Relaxed structures from a DFT study of a Ga dangling bond (backed by three N) near the interface of SiO2 on the polar faces of GaN

They can include metastable forms and reference structures, such as a clean host or a free molecule. Learned potentials proposed many of the starting structures, and made any amorphous part.

A reaction's end (Ga79H8N75O74Si33), relaxed in r2SCAN:
269
Lattice="11.4786 0 0 -0.4415 11.4701 0 0.483 -0.349 25.1699" pbc="T T T"
N 2.328 8.877 0.429
N 8.484 7.23 0.511
N 4.624 11.148 0.597
N 9.411 4.21 0.696
N 6.279 4.911 0.738
N 3.252 5.763 0.713
N 0.144 6.506 0.718
N 5.439 8.046 0.682
N 1.918 0.49 0.845
N 1.041 3.498 0.845
N 10.738 9.593 0.822
N 7.751 10.389 0.841
N 10.345 1.216 0.9
N 7.231 1.955 0.89
N 4.146 2.753 0.961
Ga 4.101 9.381 1.211
Ga 3.75 0.914 1.347
Ga 8.045 5.459 1.268
Ga 1.909 7.091 1.261
Ga 10.283 7.765 1.254
Ga 7.228 8.582 1.325
Ga 1.058 10.118 1.317
Ga 6.789 0.145 1.385
Ga 9.01 2.46 1.436
Ga 2.796 4.024 1.432
Ga 11.152 4.766 1.365
Ga 5.03 6.234 1.365
Ga 0.594 1.733 1.498
Ga 5.916 3.216 1.521
Ga 9.486 10.919 1.494
N 1.936 7.076 3.24
N 10.288 7.806 3.242
N 4.132 9.347 3.21
N 6.796 0.151 3.344
N 3.718 0.919 3.325
N 11.184 4.75 3.321
N 8.101 5.521 3.256
N 5.03 6.285 3.305
N 7.232 8.566 3.276
N 1.058 10.099 3.277
N 0.621 1.707 3.416
N 8.994 2.465 3.386
N 5.915 3.218 3.433
N 2.807 4.007 3.364
N 9.458 10.876 3.415
Ga 3.258 5.802 3.937
Ga 0.159 6.552 3.898
Ga 8.546 7.287 3.937
Ga 5.456 8.079 3.916
Ga 2.389 8.845 3.921
Ga 10.779 9.571 3.949
Ga 1.951 0.407 3.961
Ga 10.329 1.198 4.029
Ga 7.238 1.929 4.015
Ga 4.13 2.709 3.991
Ga 1.04 3.502 3.996
Ga 9.414 4.264 3.971
Ga 6.358 5.025 3.979
Ga 7.68 10.344 3.975
Ga 4.587 11.107 3.952
N 1.943 0.408 5.913
N 4.138 2.721 5.937
N 1.048 3.489 5.928
N 9.418 4.26 5.924
N 6.359 5.027 5.927
N 3.283 5.795 5.881
N 0.175 6.551 5.868
N 8.554 7.297 5.901
N 5.481 8.076 5.887
N 2.402 8.853 5.879
N 10.791 9.587 5.902
N 7.694 10.348 5.931
N 4.602 11.113 5.913
N 10.339 1.188 5.972
N 7.238 1.94 5.953
Ga 3.707 0.92 6.532
Ga 2.812 4.023 6.531
Ga 11.195 4.763 6.523
Ga 1.956 7.065 6.494
Ga 10.318 7.817 6.534
Ga 6.813 0.151 6.567
Ga 0.641 1.697 6.572
Ga 9.003 2.465 6.571
Ga 5.918 3.239 6.555
Ga 8.107 5.53 6.601
Ga 5.04 6.3 6.562
Ga 7.242 8.572 6.572
Ga 4.165 9.334 6.559
Ga 1.067 10.102 6.561
Ga 9.468 10.855 6.569
N 1.985 7.068 8.423
N 6.832 0.155 8.52
N 3.712 0.928 8.473
N 0.669 1.698 8.531
N 9.005 2.451 8.511
N 5.92 3.245 8.504
N 2.802 4.042 8.464
N 11.192 4.751 8.463
N 5.059 6.297 8.526
N 10.315 7.823 8.486
N 7.261 8.579 8.54
N 4.19 9.332 8.53
N 1.076 10.102 8.529
N 9.497 10.852 8.525
N 8.098 5.521 8.571
Ga 4.117 2.749 9.043
Ga 0.214 6.553 8.997
Ga 10.36 1.19 9.12
Ga 7.231 1.956 9.148
Ga 1.056 3.515 9.133
Ga 9.439 4.23 9.149
Ga 2.401 8.817 9.129
Ga 4.607 11.153 9.096
Ga 1.983 0.405 9.188
Ga 6.323 5.003 9.241
Ga 3.283 5.803 9.154
Ga 8.572 7.304 9.205
Ga 5.523 8.05 9.206
Ga 10.804 9.568 9.204
Ga 7.735 10.362 9.188
N 4.058 2.783 10.928
N 0.277 6.562 10.867
N 10.401 1.2 11.043
N 7.199 1.956 11.1
N 1.018 3.545 11.114
N 9.429 4.2 11.097
N 3.304 5.812 11.073
N 2.453 8.818 11.082
N 7.799 10.386 11.134
N 4.598 11.179 11.054
N 2.02 0.404 11.191
N 8.57 7.285 11.191
N 5.549 8.073 11.233
N 10.848 9.505 11.213
N 6.272 4.974 11.261
Ga 4.207 9.382 11.477
Ga 0.67 1.732 11.636
Ga 11.175 4.882 11.593
Ga 6.844 0.159 11.722
Ga 3.809 1.056 11.703
Ga 9.003 2.403 11.726
Ga 5.786 3.127 11.716
Ga 10.409 7.635 11.666
Ga 2.813 4.056 11.751
Ga 8.079 5.458 11.766
Ga 1.961 7.026 11.77
Ga 9.589 10.888 11.763
Ga 7.328 8.637 11.908
Ga 1.151 10.047 11.853
Ga 4.968 6.299 11.963
O 10.687 6.033 13.08
O 4.899 2.01 13.184
H 2.797 3.977 13.278
H 1.745 6.91 13.273
O 6.021 11.087 13.387
O 10.576 -0.135 13.485
O 1.115 1.55 13.544
O 8.807 1.868 13.456
O 8.218 5.284 13.557
O 1.369 9.716 13.622
O 7.438 8.9 13.723
H 0.552 0.785 13.837
O 4.736 6.39 13.79
Si 9.638 5.56 14.243
H 1.109 2.239 14.252
Si 9.557 0.78 14.379
Si 6.888 10.244 14.455
Si 4.946 2.367 14.79
O 6.044 3.581 14.863
Si 2.258 9.465 14.93
O 10.155 4.208 14.955
O 3.071 8.061 14.963
O 3.358 10.668 14.973
O 8.088 11.192 15.041
Si 3.859 6.653 15.122
O 3.494 2.869 15.319
O 2.755 5.435 15.319
O 9.617 6.782 15.306
O 10.452 1.604 15.48
O 0.957 3.32 15.61
O 5.399 1.12 15.706
O 5.838 10.033 15.685
Si 10.823 3.121 15.933
Si 2.455 3.96 15.913
O 7.325 5.804 16.014
Si 4.587 11.023 15.974
Si 6.746 4.275 16.153
O 1.371 9.548 16.266
Si 8.474 6.901 16.432
O 4.72 6.732 16.537
O 8.106 8.471 16.646
O 7.884 3.268 16.7
O 10.37 9.896 16.883
O 5.577 4.388 17.278
O 10.323 3.301 17.477
O 2.5 4.042 17.501
Si 0.375 9.598 17.507
Si 8.892 9.618 17.498
O 4.11 10.809 17.499
O 7.933 10.9 17.716
Si 5.211 5.873 17.845
O 9.055 6.431 17.868
Si 8.782 3.159 18.054
O 0.427 8.175 18.303
O 0.828 10.8 18.519
O 6.539 6.362 18.691
O 8.524 1.769 18.817
Si 2.649 4.821 18.899
O 3.991 5.735 18.891
Si 4.773 -0.166 19.023
Si 7.9 0.289 19.015
O 9.256 9.154 19.016
O 8.322 4.319 19.098
O 1.376 5.789 19.14
Si 8.082 5.928 19.067
O 6.309 0.306 19.166
O 3.879 1.166 19.263
Si 0.927 7.286 19.566
O 2.766 3.631 19.965
O 3.934 10.06 20.005
Si 1.104 -0.176 20.066
O 2.232 7.999 20.201
O 1.574 1.35 20.348
Si 3.038 2.082 20.31
Si 9.332 10.077 20.356
O 8.042 11.047 20.358
O 8.552 6.585 20.459
O 10.592 11.084 20.452
O 11.185 7.118 20.637
Si 2.797 9.338 20.92
O 1.559 10.374 21.041
Si 9.725 7.343 21.288
O 9.418 8.926 21.472
O 3.933 2.192 21.651
O 5.353 0.054 22.321
O 3.226 8.905 22.43
Si 4.839 1.498 22.784
O 9.654 6.749 22.816
O 5.734 8.984 23.396
O 6.065 2.261 23.531
O 4.943 4.492 23.497
O 11.086 4.609 23.53
O 1.118 7.674 23.521
O 9.809 2.244 23.611
O 8.388 4.423 23.627
O 2.351 5.07 23.556
O 1.148 1.205 23.723
O 6.989 6.58 23.652
O 7.815 -0.231 23.789
O 4.297 6.933 23.798
Si 2.305 8.713 23.772
O 8.334 8.651 23.84
Ga 5.625 10.728 23.767
O 9.938 10.666 23.812
O 3.724 1.069 23.95
Ga 0.782 5.917 23.928
Si 8.543 7.065 23.946
O 1.69 10.225 23.861
Si 9.819 3.784 24.041
Ga 6.627 4.021 23.956
Ga 10.884 0.907 24.098
Si 3.802 5.404 24.087
Si 5.756 7.585 24.082
Si 8.472 10.189 24.24
Si 2.342 0.302 24.257
H 7.691 1.572 25.033
H 1.532 3.097 24.991
H 11.165 9.361 24.975
H 4.706 2.425 25.115

A reaction's end (Ga79H8N75O74Si33), relaxed in r2SCAN:
269
Lattice="11.4786 0 0 -0.4415 11.4701 0 0.483 -0.349 25.1699" pbc="T T T"
N 2.322 8.858 0.419
N 8.478 7.213 0.512
N 4.617 11.129 0.589
N 9.405 4.194 0.687
N 6.274 4.895 0.73
N 3.245 5.746 0.705
N 0.137 6.49 0.708
N 5.433 8.028 0.673
N 1.911 0.474 0.835
N 1.035 3.481 0.836
N 10.732 9.575 0.814
N 7.745 10.373 0.84
N 10.339 1.199 0.892
N 7.223 1.939 0.88
N 4.138 2.737 0.953
Ga 10.276 7.747 1.249
Ga 4.093 9.362 1.203
Ga 3.743 0.897 1.336
Ga 8.039 5.441 1.264
Ga 1.902 7.074 1.252
Ga 7.22 8.564 1.32
Ga 1.052 10.1 1.306
Ga 6.781 0.13 1.375
Ga 9.003 2.443 1.425
Ga 2.789 4.008 1.425
Ga 11.146 4.749 1.355
Ga 5.023 6.216 1.357
Ga 0.587 1.717 1.489
Ga 5.909 3.2 1.512
Ga 9.481 10.902 1.486
N 8.093 5.505 3.249
N 1.928 7.059 3.232
N 10.28 7.787 3.236
N 4.122 9.328 3.203
N 6.786 0.134 3.333
N 3.711 0.901 3.314
N 11.177 4.734 3.311
N 5.021 6.267 3.297
N 7.223 8.547 3.271
N 1.051 10.079 3.266
N 0.613 1.69 3.408
N 8.986 2.449 3.375
N 5.907 3.203 3.424
N 2.798 3.99 3.357
N 9.451 10.858 3.408
Ga 1.943 0.387 3.946
Ga 3.249 5.787 3.93
Ga 0.152 6.535 3.893
Ga 8.539 7.27 3.934
Ga 5.446 8.061 3.908
Ga 2.38 8.825 3.916
Ga 10.772 9.55 3.939
Ga 4.579 11.089 3.941
Ga 10.319 1.182 4.018
Ga 7.23 1.912 4.002
Ga 4.122 2.69 3.98
Ga 1.031 3.486 3.988
Ga 9.407 4.249 3.959
Ga 6.351 5.01 3.971
Ga 7.669 10.327 3.962
N 1.935 0.387 5.898
N 7.229 1.924 5.938
N 4.131 2.7 5.926
N 1.04 3.471 5.921
N 9.413 4.249 5.91
N 6.352 5.014 5.917
N 3.273 5.782 5.875
N 0.167 6.532 5.863
N 8.546 7.28 5.898
N 5.468 8.058 5.877
N 2.391 8.833 5.877
N 10.783 9.563 5.892
N 7.679 10.331 5.915
N 4.593 11.094 5.902
N 10.325 1.172 5.963
Ga 3.698 0.898 6.518
Ga 0.634 1.675 6.549
Ga 5.912 3.225 6.538
Ga 2.808 4.007 6.516
Ga 11.187 4.748 6.521
Ga 1.942 7.045 6.499
Ga 10.313 7.795 6.538
Ga 9.455 10.829 6.544
Ga 6.803 0.137 6.555
Ga 8.99 2.462 6.553
Ga 8.101 5.511 6.599
Ga 5.031 6.283 6.557
Ga 7.229 8.556 6.559
Ga 4.156 9.316 6.553
Ga 1.054 10.084 6.552
N 2.806 4.025 8.446
N 1.967 7.049 8.431
N 6.821 0.147 8.509
N 3.701 0.9 8.462
N 0.658 1.665 8.511
N 8.99 2.462 8.492
N 5.917 3.235 8.48
N 11.192 4.731 8.462
N 5.048 6.281 8.521
N 10.311 7.798 8.49
N 7.241 8.566 8.52
N 4.178 9.317 8.525
N 1.059 10.088 8.525
N 9.48 10.822 8.495
N 8.095 5.5 8.569
Ga 10.32 1.169 9.041
Ga 4.122 2.725 9.013
Ga 0.201 6.523 9.035
Ga 7.222 1.952 9.131
Ga 1.063 3.489 9.099
Ga 2.386 8.805 9.119
Ga 4.602 11.135 9.096
Ga 1.979 0.382 9.168
Ga 9.45 4.229 9.177
Ga 6.317 4.989 9.237
Ga 3.274 5.785 9.153
Ga 8.55 7.292 9.191
Ga 5.51 8.033 9.202
Ga 10.788 9.547 9.204
Ga 7.72 10.345 9.169
N 4.086 2.739 10.884
N 0.258 6.53 10.912
N 10.331 1.185 10.952
N 7.197 1.959 11.081
N 1.048 3.468 11.059
N 9.458 4.216 11.143
N 3.281 5.799 11.078
N 8.521 7.288 11.146
N 2.422 8.835 11.068
N 7.783 10.379 11.111
N 4.592 11.161 11.063
N 5.523 8.061 11.23
N 10.827 9.497 11.209
N 2.004 0.398 11.256
N 6.262 4.965 11.256
Ga 0.599 1.671 11.435
Ga 4.182 9.366 11.467
Ga 6.847 0.163 11.704
Ga 3.822 1.052 11.707
Ga 8.99 2.414 11.707
Ga 5.781 3.119 11.705
Ga 2.836 4.006 11.729
Ga 11.227 4.849 11.7
Ga 1.951 7.045 11.73
Ga 10.353 7.633 11.687
Ga 9.571 10.89 11.741
Ga 8.07 5.473 11.775
Ga 7.307 8.634 11.89
Ga 1.11 10.038 11.894
Ga 4.953 6.283 11.973
O 10.446 6.325 13.091
O 4.903 2 13.188
H 3.207 3.897 13.205
H 1.771 7.049 13.26
O 10.711 0.022 13.356
O 8.851 1.916 13.441
O 0.87 4.727 13.355
O 6.108 11.192 13.407
O 8.1 5.348 13.584
O 1.415 9.693 13.638
H 1.053 5.623 13.699
O 7.457 8.941 13.695
O 4.734 6.447 13.802
H 0.77 4.142 14.144
Si 9.68 0.841 14.32
Si 9.508 5.698 14.264
Si 6.977 10.31 14.437
Si 4.918 2.377 14.792
O 5.982 3.618 14.897
O 10.106 4.334 14.941
O 3.043 8.048 15.04
Si 2.28 9.477 14.962
O 3.424 10.639 14.974
O 8.25 11.194 14.974
Si 3.878 6.667 15.155
O 3.445 2.838 15.323
O 2.792 5.426 15.335
O 10.495 1.705 15.444
O 9.53 6.857 15.387
O 0.909 3.512 15.648
O 5.393 1.148 15.719
O 5.939 10.113 15.682
Si 10.778 3.225 15.919
Si 2.469 3.961 15.956
Si 4.641 11.038 15.973
O 7.285 5.813 16.085
Si 6.698 4.283 16.195
O 1.381 9.616 16.286
Si 8.405 6.936 16.52
O 4.726 6.744 16.575
O 7.833 3.267 16.726
O 8.034 8.503 16.736
O 10.355 9.879 16.875
O 5.541 4.394 17.334
O 10.273 3.37 17.465
O 2.546 4.025 17.54
Si 0.36 9.61 17.509
Si 8.884 9.647 17.526
O 4.162 10.805 17.498
O 7.95 10.949 17.733
Si 5.191 5.886 17.893
O 9.02 6.463 17.937
Si 8.75 3.186 18.07
O 0.43 8.172 18.282
O 0.78 10.803 18.544
O 6.509 6.377 18.749
O 8.53 1.799 18.849
Si 2.642 4.825 18.933
O 3.966 5.761 18.933
Si 4.784 -0.159 19.023
Si 7.905 0.319 19.041
O 9.277 9.199 19.041
O 8.284 4.332 19.127
O 1.357 5.785 19.143
Si 8.05 5.94 19.125
O 6.313 0.33 19.193
O 3.871 1.166 19.251
Si 0.915 7.291 19.556
O 2.758 3.637 20
O 3.933 10.062 19.998
Si 1.096 -0.169 20.091
O 2.22 8.004 20.192
Si 3.042 2.081 20.313
O 1.577 1.355 20.361
Si 9.335 10.103 20.392
O 8.043 11.071 20.383
O 8.528 6.591 20.515
O 10.592 11.109 20.519
O 11.169 7.135 20.626
Si 2.798 9.338 20.913
O 1.566 10.377 21.048
Si 9.723 7.356 21.307
O 9.411 8.937 21.494
O 3.953 2.182 21.643
O 5.351 0.036 22.319
O 3.226 8.893 22.421
Si 4.843 1.481 22.782
O 9.675 6.754 22.835
O 5.73 8.963 23.384
O 6.068 2.243 23.533
O 4.937 4.47 23.492
O 11.085 4.588 23.52
O 2.345 5.053 23.548
O 1.118 7.656 23.507
O 9.801 2.226 23.605
O 8.386 4.412 23.616
O 6.989 6.56 23.647
O 1.141 1.186 23.712
O 7.809 -0.249 23.786
O 4.296 6.912 23.788
O 8.318 8.633 23.846
Si 2.303 8.696 23.761
O 9.931 10.646 23.811
Ga 5.619 10.705 23.762
O 3.717 1.056 23.939
Ga 6.625 4.007 23.949
Ga 0.775 5.901 23.917
Si 8.541 7.048 23.95
O 1.686 10.208 23.855
Si 9.815 3.767 24.032
Ga 10.877 0.889 24.088
Si 3.796 5.386 24.078
Si 5.754 7.566 24.073
Si 2.337 0.286 24.247
Si 8.465 10.171 24.239
H 7.681 1.557 25.024
H 1.527 3.081 24.982
H 11.157 9.342 24.967
H 4.697 2.412 25.108

A reaction's end (Ga79H8N75O74Si33), relaxed in r2SCAN:
269
Lattice="11.4786 0 0 -0.4415 11.4701 0 0.483 -0.349 25.1699" pbc="T T T"
N 2.296 8.852 0.426
N 8.452 7.207 0.504
N 4.59 11.116 0.595
N 9.374 4.186 0.69
N 6.245 4.883 0.74
N 3.22 5.737 0.705
N 0.112 6.483 0.706
N 5.407 8.014 0.676
N 1.879 0.462 0.843
N 1.004 3.471 0.84
N 10.7 9.564 0.816
N 7.713 10.358 0.833
N 10.306 1.192 0.898
N 7.19 1.927 0.89
N 4.106 2.726 0.96
Ga 10.246 7.737 1.246
Ga 4.068 9.35 1.208
Ga 3.712 0.885 1.34
Ga 8.009 5.436 1.264
Ga 1.875 7.063 1.254
Ga 7.192 8.553 1.322
Ga 1.019 10.09 1.31
Ga 6.753 0.116 1.383
Ga 8.968 2.434 1.431
Ga 2.757 3.999 1.427
Ga 11.115 4.741 1.354
Ga 4.993 6.206 1.366
Ga 0.556 1.707 1.494
Ga 5.876 3.188 1.522
Ga 9.446 10.891 1.485
N 1.891 7.04 3.236
N 10.24 7.771 3.233
N 4.087 9.314 3.205
N 6.748 0.119 3.341
N 3.673 0.887 3.32
N 11.136 4.719 3.311
N 8.052 5.492 3.252
N 4.982 6.253 3.307
N 7.183 8.536 3.274
N 1.011 10.063 3.27
N 0.574 1.676 3.412
N 8.941 2.434 3.381
N 5.865 3.187 3.435
N 2.761 3.975 3.359
N 9.406 10.843 3.405
Ga 1.905 0.372 3.95
Ga 3.211 5.766 3.939
Ga 0.11 6.52 3.891
Ga 8.497 7.257 3.932
Ga 5.407 8.048 3.918
Ga 2.345 8.81 3.913
Ga 10.727 9.537 3.935
Ga 4.539 11.074 3.949
Ga 10.277 1.165 4.015
Ga 7.185 1.895 4.015
Ga 4.079 2.675 3.993
Ga 0.994 3.473 3.987
Ga 9.365 4.233 3.961
Ga 6.31 4.992 3.979
Ga 7.629 10.314 3.975
N 1.888 0.366 5.898
N 4.077 2.683 5.942
N 0.995 3.457 5.919
N 9.36 4.227 5.913
N 6.3 4.989 5.928
N 3.228 5.75 5.889
N 0.117 6.514 5.862
N 8.493 7.263 5.896
N 5.422 8.044 5.892
N 2.353 8.812 5.87
N 10.725 9.546 5.884
N 7.629 10.316 5.933
N 4.544 11.076 5.909
N 10.274 1.151 5.955
N 7.172 1.902 5.955
Ga 3.649 0.876 6.533
Ga 0.581 1.658 6.538
Ga 2.752 3.978 6.547
Ga 11.137 4.723 6.515
Ga 1.899 7.026 6.48
Ga 10.258 7.78 6.527
Ga 1.003 10.054 6.535
Ga 6.743 0.116 6.584
Ga 8.94 2.432 6.556
Ga 5.856 3.202 6.561
Ga 8.049 5.495 6.594
Ga 4.986 6.266 6.562
Ga 7.183 8.54 6.574
Ga 4.108 9.306 6.569
Ga 9.408 10.817 6.558
N 1.922 7.022 8.408
N 6.745 0.12 8.545
N 3.638 0.877 8.471
N 0.598 1.652 8.478
N 8.933 2.421 8.489
N 5.845 3.206 8.514
N 2.731 3.988 8.502
N 11.126 4.703 8.457
N 5 6.267 8.531
N 10.247 7.774 8.48
N 7.195 8.547 8.543
N 4.124 9.309 8.548
N 0.998 10.035 8.486
N 9.43 10.81 8.514
N 8.027 5.487 8.561
Ga 0.15 6.506 8.983
Ga 1.886 0.343 9.145
Ga 10.298 1.16 9.083
Ga 4.058 2.673 9.054
Ga 0.953 3.435 9.127
Ga 9.365 4.196 9.137
Ga 3.224 5.778 9.125
Ga 2.328 8.776 9.112
Ga 7.172 1.924 9.152
Ga 6.263 4.964 9.246
Ga 8.501 7.265 9.204
Ga 5.458 8.027 9.213
Ga 10.737 9.521 9.193
Ga 7.668 10.334 9.189
Ga 4.518 11.131 9.168
N 0.222 6.508 10.851
N 10.33 1.19 10.977
N 3.989 2.698 10.962
N 1.886 0.271 11.063
N 7.15 1.937 11.097
N 0.916 3.443 11.147
N 9.359 4.181 11.081
N 3.249 5.767 11.078
N 2.374 8.745 11.056
N 7.731 10.371 11.134
N 8.494 7.249 11.19
N 5.477 8.053 11.244
N 10.77 9.445 11.221
N 4.474 11.174 11.168
N 6.214 4.934 11.263
Ga 2.711 3.989 11.448
Ga 4.105 9.348 11.489
Ga 11.105 4.829 11.58
Ga 6.761 0.153 11.729
Ga 8.961 2.376 11.703
Ga 5.736 3.084 11.747
Ga 10.339 7.578 11.655
Ga 9.547 10.891 11.713
Ga 0.601 1.531 11.804
Ga 8.021 5.423 11.786
Ga 1.886 6.989 11.762
Ga 1.082 9.993 11.833
Ga 3.546 1.036 11.858
Ga 7.272 8.625 11.906
Ga 4.94 6.269 11.957
O 2.081 1.754 13.123
O 10.659 6.017 13.055
O 4.967 2.149 13.244
O 10.853 0.115 13.28
H 1.729 6.853 13.277
H 2.628 3.756 13.37
H 2.727 4.521 13.352
O 6.625 -0.164 13.474
O 8.946 1.949 13.469
O 8.21 5.29 13.58
O 1.54 9.772 13.584
O 7.396 8.948 13.707
O 4.742 6.315 13.787
H 2.027 1.544 14.064
Si 9.793 0.859 14.304
Si 9.639 5.563 14.251
Si 7.034 10.353 14.448
Si 5.027 2.483 14.838
O 6.11 3.694 14.93
O 3.208 8.117 14.913
Si 2.389 9.52 14.915
O 8.406 11.143 14.901
O 10.189 4.239 14.979
O 3.499 10.716 14.987
Si 3.933 6.688 15.14
O 3.554 2.985 15.332
O 9.663 6.82 15.278
O 2.787 5.519 15.37
O 10.628 1.652 15.458
O 1.026 3.47 15.722
O 6.031 10.213 15.732
O 5.444 1.233 15.765
Si 10.921 3.174 15.944
Si 2.517 4.044 15.994
Si 4.711 11.116 15.997
O 7.404 5.872 16.062
Si 6.827 4.347 16.219
O 1.492 9.566 16.25
Si 8.564 6.97 16.444
O 4.801 6.778 16.547
O 8.214 8.545 16.643
O 7.951 3.316 16.735
O 10.496 9.933 16.878
O 5.673 4.46 17.359
O 10.393 3.323 17.487
Si 0.497 9.623 17.497
Si 9.014 9.684 17.494
O 4.208 10.857 17.511
O 2.676 4.112 17.57
O 8.086 10.993 17.706
Si 5.302 5.958 17.883
O 9.159 6.507 17.877
Si 8.863 3.213 18.078
O 0.524 8.201 18.297
O 0.954 10.82 18.513
O 6.638 6.465 18.7
O 8.594 1.838 18.866
O 4.094 5.851 18.947
Si 4.874 -0.13 19.04
Si 8.009 0.34 19.022
Si 2.775 4.901 18.962
O 9.356 9.205 19.012
O 8.412 4.395 19.103
Si 8.175 6.004 19.069
O 6.417 0.319 19.167
O 1.48 5.84 19.19
O 3.994 1.213 19.293
Si 1.003 7.336 19.587
Si 1.204 -0.112 20.042
O 2.907 3.704 20.019
O 4.028 10.092 20.017
O 2.281 8.084 20.229
O 1.64 1.433 20.271
Si 3.119 2.133 20.311
Si 9.436 10.119 20.357
O 8.147 11.089 20.362
O 10.697 11.124 20.435
O 8.624 6.653 20.468
O 11.254 7.155 20.65
Si 2.873 9.411 20.944
O 1.678 10.497 21.055
Si 9.798 7.388 21.308
O 9.519 8.976 21.484
O 3.943 2.196 21.695
O 5.355 0.04 22.324
O 3.246 8.953 22.465
Si 4.831 1.47 22.812
O 9.683 6.765 22.827
O 5.734 8.955 23.393
O 4.926 4.472 23.491
O 11.064 4.582 23.528
O 2.329 5.035 23.548
O 1.132 7.637 23.487
O 6.044 2.233 23.58
O 9.776 2.224 23.604
O 8.365 4.413 23.619
O 6.979 6.56 23.642
O 1.12 1.187 23.72
O 7.788 -0.249 23.79
O 4.276 6.908 23.786
O 8.321 8.634 23.817
Si 2.288 8.7 23.772
Ga 5.602 10.694 23.771
O 9.912 10.651 23.817
Ga 0.763 5.891 23.916
Si 8.533 7.049 23.934
O 1.621 10.191 23.869
O 3.701 1.01 23.953
Si 9.791 3.763 24.035
Ga 6.606 4.003 23.962
Ga 10.854 0.892 24.096
Si 3.779 5.379 24.077
Si 5.737 7.554 24.074
Si 8.444 10.168 24.233
Si 2.304 0.269 24.253
H 7.641 1.545 25.034
H 1.496 3.068 24.986
H 11.129 9.337 24.969
H 4.676 2.404 25.116
